HSE06 run on B20 PtAl, +2.4% uniaxial strain parallel to [111] finished: volume = 15 Å³ per atom
HSE12s+SOC run on Nb4Se3S [P-6m2], at 10 GPa finished: volume = 16 Å³ per atom
r2SCAN+SOC run on rhombohedral V4Mo [R-3m, #166], under 16 GPa pressure finished: volume = 13 Å³ per atom
PBEsol run on Mg3Cd3Se5Te [P3m1] finished: volume = 28 Å³ per atom
HSE06 run on trigonal InGa3P3Sb [P3m1, #156], under 2 GPa pressure finished: volume = 23 Å³ per atom
SevenNet-l3i5 (machine-learned potential) run on cubic MgHfPtPd [F-43m, #216] finished: volume = 17 Å³ per atom
HSE12 run on orthorhombic RuRhPtAl3 [Amm2, #38], (001) in-plane biaxial strain of -3% finished: volume = 13 Å³ per atom
HISS+SOC run on tetragonal AuCu2VSe4 [P-42m, #111] finished: volume = 24 Å³ per atom